Simulation summary

r²SCAN gives the Lu3Hf/a-SiO2 interface (remark: a learned potential made the glass; the effective work function missed its lab check) a unrelaxed work of separation of 2.924 J/m².